DFT results

Calculations on a Zn atom (bonded to 4 O; 3.24 Å from the defect) at an O vacancy (charge +2; the missing O was bonded to 2 Ga and 1 Zn; nearest metals Zn at 2.3 Å, Ga at 2.9 Å, Ga at 2.9 Å, Zn at 3.0 Å and Zn at 3.2 Å) in non-crystalline Ga-Zn oxide of metal composition Ga:Zn = 1:5 with LAK on r²SCAN geometries (remark: such values missed their lab check; a learned potential made the glass; includes a lasting rearrangement of the glass; the sign means little, as η is near 1) yield a quadrupole coupling C_Q of ⁶⁷Zn of 31.6 MHz. With HSE06 on r²SCAN geometries, we obtain for a Zn atom (bonded to 4 O; 3.62 Å from the defect) at an O vacancy (charge +2; the missing O was bonded to 4 Zn; nearest metals Zn at 1.5 Å, Zn at 1.9 Å, Zn at 2.8 Å, Zn at 2.9 Å and Zn at 3.0 Å) in non-crystalline In-Zn oxide of metal composition In:Zn = 1:3 (remark: such values missed their lab check; a learned potential made the glass; includes a lasting rearrangement of the glass) a quadrupole coupling C_Q of ⁶⁷Zn of -8.2 MHz. Calculations on a Zn atom (bonded to 4 O; 2.53 Å from the defect) at an O vacancy holding two H (charge +2; as one H on metal and a hydroxyl; the missing O was bonded to 4 Zn; nearest metals Zn at 1.9 Å, Zn at 2.0 Å, Zn at 2.2 Å, Zn at 2.4 Å and Zn at 2.7 Å) in amorphous In-Zn oxide (In:Zn = 1:5) with r²SCAN (remark: such values missed their lab check; a learned potential made the glass) yield a quadrupole coupling C_Q of ⁶⁷Zn of 14.1 MHz and a field-gradient asymmetry η of 0.77. Calculations on a Zn atom (bonded to 4 O at 1.87 to 2.06 Å) in non-crystalline In-Zn oxide of metal composition In:Zn = 2:1 (defect-free quenched configuration #6) with r²SCAN with semicore states (remark: such values missed their lab check; a learned potential made the glass) yield a quadrupole coupling C_Q of ⁶⁷Zn of 22.6 MHz. With LAK on r²SCAN geometries, we obtain for a Zn atom (bonded to 4 O at 1.94 to 2.09 Å) in amorphous 10:1:1 indium-gallium-zinc oxide (defect-free quenched configuration #7) (remark: such values missed their lab check; a learned potential made the glass) a quadrupole coupling C_Q of ⁶⁷Zn of -18.6 MHz. With LAK on r²SCAN geometries, we obtain for a Zn atom (bonded to 4 O; 3.26 Å from the defect) at interstitial H (charge -1; as H on metal; nearest metals Zn at 1.7 Å, Zn at 1.8 Å, Zn at 1.9 Å, Zn at 2.6 Å and Zn at 3.3 Å) in non-crystalline Ga-Zn oxide of metal composition Ga:Zn = 1:2 (remark: such values missed their lab check; a learned potential made the glass; usually not the lowest form at this charge) a quadrupole coupling C_Q of ⁶⁷Zn of 20.9 MHz. With LAK on r²SCAN geometries, we obtain for a Zn atom (bonded to 4 O; 3.93 Å from the defect) at an O vacancy with one H 2.2 Å away (charge -1; as H on metal; the missing O was bonded to 1 In and 3 Zn; the metals nearest to the vacant site are Zn at 1.5 Å, In at 1.9 Å, Zn at 2.4 Å, Zn at 2.5 Å and Zn at 3.7 Å) in amorphous 2:1:2 indium-gallium-zinc oxide (remark: such values missed their lab check; a learned potential made the glass; metals trap two of the electrons, and in HSE06 such forms are almost never as stable as charge +1) a quadrupole coupling C_Q of ⁶⁷Zn of 14.6 MHz. Calculations on a Zn atom (neighbours O at 1.91, 1.97 and 2.01 Å; H at 1.71 Å; nearest metal Zn at 2.71 Å; 1.71 Å from the defect) at an O vacancy holding one H (charge +1; as H on metal; the missing O was bonded to 1 In, 1 Ga and 2 Zn; nearest metals Zn at 1.9 Å, Zn at 1.9 Å, In at 2.2 Å, Ga at 2.5 Å and Ga at 3.6 Å) in amorphous In-Ga-Zn oxide (In:Ga:Zn = 1:4:1) with r²SCAN (remark: such values missed their lab check; a learned potential made the glass; the sign means little, as η is near 1) yield a quadrupole coupling C_Q of ⁶⁷Zn of -17.1 MHz and a field-gradient asymmetry η of 0.90. With r²SCAN, we obtain for a Zn atom (bonded to 4 O; 3.68 Å from the defect) at interstitial H (charge -1; as H on metal; nearest metals Zn at 1.7 Å, Ga at 1.7 Å, Zn at 2.5 Å, Zn at 2.9 Å and Zn at 3.1 Å) in amorphous 1:3:6 indium-gallium-zinc oxide (remark: such values missed their lab check; a learned potential made the glass; usually not the lowest form at this charge) a quadrupole coupling C_Q of ⁶⁷Zn of 29.8 MHz and a field-gradient asymmetry η of 0.37. With r²SCAN, we obtain for a Zn atom (bonded to 4 O; 3.55 Å from the defect) at an O vacancy holding one H (charge -1; as H on metal; the missing O was bonded to 1 In, 1 Ga and 1 Zn; nearest metals Ga at 1.8 Å, Zn at 2.1 Å, In at 2.6 Å, Zn at 3.0 Å and Ga at 3.2 Å) in amorphous 1:2:1 indium-gallium-zinc oxide (remark: such values missed their lab check; a learned potential made the glass; it may ionize in a larger cell; metals trap two of the electrons, and in HSE06 such forms are almost never as stable as charge +1; the sign means little, as η is near 1) a quadrupole coupling C_Q of ⁶⁷Zn of 19.4 MHz and a field-gradient asymmetry η of 0.96. Calculations on a Zn atom (bonded to 4 O; 2.98 Å from the defect) at an O vacancy holding two H (charge +2; as one H on metal and a hydroxyl; the missing O was bonded to 1 In, 1 Ga and 2 Zn; nearest metals Zn at 2.0 Å, Zn at 2.0 Å, In at 2.2 Å, Ga at 2.4 Å and Zn at 3.4 Å) in amorphous 1:1:2 indium-gallium-zinc oxide with r²SCAN (remark: such values missed their lab check; a learned potential made the glass) yield a quadrupole coupling C_Q of ⁶⁷Zn of -17.8 MHz and a field-gradient asymmetry η of 0.47. With r²SCAN with semicore states, we obtain for a Zn atom (bonded to 5 O at 1.94 to 2.50 Å) in amorphous 2:1:3 indium-gallium-zinc oxide (defect-free quenched configuration #4) (remark: such values missed their lab check; a learned potential made the glass; the sign means little, as η is near 1) a quadrupole coupling C_Q of ⁶⁷Zn of -19.3 MHz. With r²SCAN with semicore states, we obtain for a Zn atom (bonded to 4 O at 1.95 to 2.06 Å) in non-crystalline Ga-Zn oxide of metal composition Ga:Zn = 1:1 (defect-free quenched configuration #6) (remark: such values missed their lab check; a learned potential made the glass) a quadrupole coupling C_Q of ⁶⁷Zn of 7.9 MHz. With LAK on r²SCAN geometries, we obtain for a Zn atom (bonded to 4 O; 2.75 Å from the defect) at an O vacancy holding two H (charge +2; as one H on metal and a hydroxyl; the missing O was bonded to 3 In; nearest metals In at 1.9 Å, In at 2.3 Å, In at 2.7 Å, Zn at 3.3 Å and Zn at 3.4 Å) in amorphous In-Zn oxide (In:Zn = 1:1) (remark: such values missed their lab check; a learned potential made the glass; includes a lasting rearrangement of the glass) a quadrupole coupling C_Q of ⁶⁷Zn of 24.3 MHz. With HSE06 on r²SCAN geometries, we obtain for a Zn atom (bonded to 4 O; 3.83 Å from the defect) at an O vacancy holding two H (charge 0; as two H on metals; the missing O was bonded to 2 In and 2 Zn; nearest metals In at 2.1 Å, Zn at 2.2 Å, Zn at 2.4 Å, In at 2.8 Å and Zn at 3.0 Å) in non-crystalline In-Zn oxide of metal composition In:Zn = 1:2 (remark: such values missed their lab check; a learned potential made the glass; includes a lasting rearrangement of the glass) a quadrupole coupling C_Q of ⁶⁷Zn of -16.6 MHz. Calculations on a Zn atom (bonded to 4 O; 2.39 Å from the defect) at an O vacancy holding one H (charge -1; as H on metal; the missing O was bonded to 2 Ga and 2 Zn; nearest metals Ga at 1.6 Å, Ga at 2.1 Å, Zn at 2.4 Å, Zn at 3.3 Å and Zn at 3.4 Å) in amorphous Ga-Zn oxide (Ga:Zn = 2:1) with HSE06 on r²SCAN geometries (remark: such values missed their lab check; a learned potential made the glass; metals trap two of the electrons; includes a lasting rearrangement of the glass) yield a quadrupole coupling C_Q of ⁶⁷Zn of -24.2 MHz.